{"formula": "dissociation of adsorbed RhF4 into adsorbed RhF3 and F on Rh(111)", "xc": "rev-vdW-DF2", "d(Rh–F) at the transition state for the bond being cleaved [Å]": 2.50, "rigid-slab imaginary frequency at the first-order saddle point, given as a positive number [cm^-1]": 141, "q_Bader(ads) at the TS [e]": -1.22, "ΔE_ZPE‡ for the forward reaction [eV]": -0.02}